Calculated properties

AM05 predicts that an ultrathin sheet of YSbS3 has an ionization energy of 6.0 eV.
DFT-LDA gives InGaZnO4 (space group R3m) a hole mass (harmonic mean over directions) of 1.043 m_e.
r2SCAN meta-GGA gives LaPt3Ga2 (space group P6/mmm) (biaxial ε∥ = +1%, (0001) plane) a strain normal to the (0001) plane of -0.698 %.
PET-OMat-S (machine-learned potential) predicts that Ti5RhAl10 (space group P4mm) has an elastic constant C44 of 85.45 GPa, a Poisson's ratio (Hill average) of 0.246, a longitudinal speed of sound in a polycrystal of 7.099 km/s, a transverse speed of sound in a polycrystal of 4.120 km/s and an elastic Debye temperature of 543.2 K.
DFT (PBEsol) predicts that Mg2SnSiO6 (space group Cc) (lattice parameters set to Mg2GeSiO6 values) has a mean distance to the nearest neighbour of 1.813 Å and a mean distance from the Sn site to its 4 nearest neighbours of 1.937 Å.
DFT (PBE) gives Ag2Si2O5 (space group P2) (remark: doubtful) a hole mass (harmonic mean over directions) of 3.343 m_e.
revTPSS predicts that GeSi3C3Sn (space group P3m1) (+1.6% [11-20] uniaxial strain) has a density of states within about 0.2 eV of the Fermi level of 0.125 states/eV per atom.
r2SCAN meta-GGA gives TiRu3O8 (space group Immm) (+1.6% (001) biaxial strain, out-of-plane dimension fixed) a computed band gap of 0.0 eV.